Within r2SCAN meta-GGA, zircon (ZrSiO4) (uniaxial strain ∥ [110]: -4.5%, transverse dimensions constant) is found to have a total energy per atom referenced to zero strain of 21.78 meV/atom and a tension-positive uniaxial stress of -14.73 GPa.
Within GGA-PBEsol, monoclinic As4Mg4RbSc (P2/m, monoclinic) is found to have a V/N of 23.3 Å³ per atom.
monoclinic HfO4V (P21, monoclinic) was studied in r2SCAN meta-GGA (remark: doubtful: it includes the strain energy of another functional's geometry), where its ΔEf equals -3.20 eV/atom.
wurtzite magnesia (P63mc, hexagonal) was studied in GGA-PBEsol, where its computed energy gap equals 3.29 eV. As measured, MgO (Fm-3m) has a band gap of 7.8 eV (direct).
Within SevenNet-l3i5 (machine-learned potential), stannite Cu2HgSe4Sn is found to have a ΔEf of -0.28 eV/atom.
monoclinic GeS2Sn (Cm, monoclinic) (-1.5% (001) biaxial strain) was studied in r2SCAN meta-GGA (remark: doubtful: it relaxed to a cell whose proportions differ from the given one's by over 8%), where its computed smallest valence-to-conduction band gap at the same k-point equals 0.333 eV.
Within DFT-LDA, WMoGeSi3 (P4mm) (+2.4% biaxial strain in the (001) plane) is found to have a mean density of states in a window of roughly ±0.4 eV centred on EF of 0.132 states/eV per atom, a total energy per atom referenced to zero strain of 23.12 meV/atom and a half-trace of the in-plane stress tensor (compression negative) of 10.97 GPa.
hexagonal B4CrMo (P6/mmm, hexagonal) (uniaxially strained by +0.75% along [1-100]) was studied in SevenNet-l3i5 (machine-learned potential), where its total energy per atom referenced to zero strain equals 0.510 meV/atom and its tension-positive uniaxial stress equals 2.636 GPa.
Within MACE-MPA-0 (machine-learned potential), tetragonal As2LiSnTl (P-4m2, tetragonal) is found to have an elastic stiffness constant C11 of 22.02 GPa, an elastic stiffness constant C12 of 19.69 GPa, an elastic stiffness constant C13 of 21.55 GPa, an elastic stiffness constant C33 of 46.38 GPa and an elastic stiffness constant C44 of -2.92 GPa.
Tl3ClBr2 (P-6m2) (-1.2% biaxial strain in the (0001) plane) was studied in rSCAN, where its CBM effective mass equals 0.29 m₀.
Within MS2, a sheet of SnO (-1.5% uniaxial strain along a shortest lattice vector) is found to have a computed energy gap of 3.17 eV.
orthorhombic Fe3MnNi2Pt2 (Pmmm, orthorhombic) was studied in PET-OMat-S (machine-learned potential), where its V/N equals 12.8 Å³ per atom.
tetragonal BeBi2O6Ti (P4mm, tetragonal) was studied in DFT-LDA, where its hole eff. mass (directional harmonic avg.) equals 0.576 m₀.
GaAl6Sb7 (I-4m2) was studied in PET-OMat-S (machine-learned potential), where its elastic stiffness constant C44 equals 36.36 GPa, its Poisson's ratio (Voigt–Reuss–Hill average) equals 0.257, its Vickers hardness (empirical model) equals 4.276 GPa, its polycrystalline longitudinal sound velocity equals 4.508 km/s, its speed of sound (shear waves, polycrystal) equals 2.579 km/s and its Debye characteristic temperature from elastic data equals 273.9 K.
Pd2Ni2SiGe3 (Pm) was studied in r2SCAN+rVV10, where its mean density of states in a window of roughly ±0.2 eV centred on EF equals 0.304 states/eV per atom.
A two-dimensional crystal of PbS2Se2Sn3 (-0.75% equibiaxial in-plane strain) was studied in GGA-PBE, where its computed energy gap equals 1.04 eV.